With DFT-LDA, we obtain for anatase HfO2 a total-energy difference E − E_P21/c of 71.15 meV atom⁻¹.